| Compound | Symmetry | Functional | Compression modulus [GPa] |
|---|---|---|---|
| K2Ni3S4 | Fmmm | r2SCAN meta-GGA | 31 |
| L21 AlAu2Cu | - | r2SCAN meta-GGA | 154 |
| Al2CMgS2 | No. 164 | r2SCAN+rVV10 | 108 |
| AlNbPt | No. 216 | r2SCAN meta-GGA | 178 |
| Ir2Ga | P4/mmm | r2SCAN meta-GGA | 276 |
| O4Rb3Ta | No. 62 | r2SCAN meta-GGA | 28 |
| Ge2N16Si9Ti | No. 6 | r2SCAN meta-GGA | 233 |
| N2RbV | No. 15 | r2SCAN+rVV10 | 41 |
| Ge3MnNi4O12 | No. 148 | r2SCAN+U | 213 |
| SrAg2Au4 | I4/mmm | r2SCAN+rVV10 | 102 |
| Ba4Ti6O13N | Fmm2 | r2SCAN meta-GGA | 143 |
| Ni2Sc2SnTe | No. 122 | r2SCAN+rVV10 | 109 |